Computed values

compound & case & theory & remark & result \\
\hline
Ti(CH3)Cl3(ad) + H(ad) → Ti(CH3)Cl2(ad) + HCl(ad) on TiSi2(021) (C49 phase, Si termination, a < c < b) & - & harmonic transition-state theory on r2SCAN+rVV10//rev-vdW-DF2 & the same calculation in rev-vdW-DF2 missed its lab check on barriers; an adsorbed state has a lower form, perhaps behind a barrier; only an estimate, as no saddle converged & log10 of the forward rate constant in s⁻¹ (200 °C, per site at unit coverages) 1.9; log10 of the forward rate constant in s⁻¹ (300 °C, per site at unit coverages) 3.8; log10 of the forward rate constant in s⁻¹ (400 °C, per site at unit coverages) 5.1 \\
surface reaction CH3CH2CH3_ads → CH3CHCH3_ads + H_ads on Ti5Si3(0001), Si/Ti termination & - & harmonic transition-state theory on RPBE//rev-vdW-DF2 & the program warned about an electronic state; the reactant is unbound in this method, so this means little & log10 of the forward rate constant in s⁻¹ (200 °C) 5.6; log10 of the forward rate constant in s⁻¹ (300 °C) 6.7; log10 of the forward rate constant in s⁻¹ (400 °C) 7.6 \\
the reaction Mo(PF3)6* → Mo(PF3)5* + PF3* on Mo(110) precovered with 6.8 O per nm² & 1.75 nm² cell & harmonic transition-state theory on RPBE//rev-vdW-DF2 & the reactant is unbound in this method, so this means little & log10 of the forward rate constant in s⁻¹ (200 °C) -2.5; log10 of the forward rate constant in s⁻¹ (300 °C) 0.1; log10 of the forward rate constant in s⁻¹ (400 °C) 2.0 \\
reaction Ru(PhEt)(chd)* + O* → Ru(cyclo[CH2CHCHCHCHCH])(PhEt)* + OH* on Ru(10-11) & PhEt: ethylbenzene, chd: 1,3-cyclohexadiene & harmonic transition-state theory on rev-vdW-DF2 & this method missed its lab check on barriers; an adsorbed state has a lower form, perhaps behind a barrier; a lower path, on which other bonds change too, may exist & log10 of the forward rate constant in s⁻¹ (200 °C, per site at unit coverages) -7.1; log10 of the forward rate constant in s⁻¹ (300 °C, per site at unit coverages) -3.5; log10 of the forward rate constant in s⁻¹ (400 °C, per site at unit coverages) -1.0 \\
elementary step Ir(CH2CHCH2)(CO)* + * → Ir(CH2CHCH2)* + CO* on Ir(100) & - & harmonic transition-state theory on optB88-vdW//rev-vdW-DF2 & the same calculation in rev-vdW-DF2 missed its lab check on barriers & log10 of the forward rate constant in s⁻¹ (200 °C) 10.5; log10 of the forward rate constant in s⁻¹ (300 °C) 11.0; log10 of the forward rate constant in s⁻¹ (400 °C) 11.4; log10 of the backward rate constant in s⁻¹ (300 °C, per site at unit coverages) 9.6 \\
surface reaction AlClI* → AlI* + Cl* over θ-CuAl2(101) (Al/Cu termination) & - & harmonic transition-state theory on r2SCAN+rVV10//rev-vdW-DF2 & the same calculation in rev-vdW-DF2 missed its lab check on barriers; the surface itself rearranges & log10 of the forward rate constant in s⁻¹ (200 °C) 8.5; log10 of the forward rate constant in s⁻¹ (300 °C) 9.2; log10 of the forward rate constant in s⁻¹ (400 °C) 9.6; log10 of the backward rate constant in s⁻¹ (300 °C, per site at unit coverages) 8.3 \\
surface reaction CH3CNCH3_ads → CH3CNCH2_ads + H_ads on CoSi2(110), Co/Si termination & - & harmonic transition-state theory on RPBE//rev-vdW-DF2 & - & log10 of the forward rate constant in s⁻¹ (200 °C) -0.2; log10 of the forward rate constant in s⁻¹ (300 °C) 2.0; log10 of the forward rate constant in s⁻¹ (400 °C) 3.6; log10 of the backward rate constant in s⁻¹ (300 °C, per site at unit coverages) 6.7 \\
transfer of one chlorine atom from Al(CH3)2Cl* to the surface, leaving Al(CH3)2*, on F-modified RhAl(110) (Al/Rh-terminated, 11.9 preadsorbed F/nm²) & surface cell area 1.01 nm² & harmonic transition-state theory on RPBE//rev-vdW-DF2 & the surface itself rearranges; the layer rearranges into a higher form than its reference, and a lower one may exist; an adsorbed state may be short-lived; it may split as it lands; the layer has a lower arrangement that the search missed; may include a further rebuilding of the surface; may be too fast, as any rise to the separated fragments isn't counted & log10 of the forward rate constant in s⁻¹ (200 °C) 13.0; log10 of the forward rate constant in s⁻¹ (300 °C) 13.1; log10 of the forward rate constant in s⁻¹ (400 °C) 13.1 \\